First-principles data

formula & space group & case & method & conduction-band effective mass [m0] \\
\hline
alane (AlH₃) & R3̄c, #167 & at 5 GPa & PBEsol & 0.33 \\